- Mg8RhBi2 (C2/m): DFT-r2SCAN elastic tensor component C$_{11}$ 50.9 GPa, elastic tensor component C$_{12}$ 33.8 GPa, elastic tensor component C$_{13}$ 37.1 GPa, elastic tensor component C$_{22}$ 61.5 GPa, elastic tensor component C$_{23}$ 32.5 GPa, elastic tensor component C$_{33}$ 69.6 GPa
- ordered Hf$_{0.75}$Zr$_{0.25}$Co (#166): DFT-r2SCAN ΔH$_{f}$ -0.4 eV per atom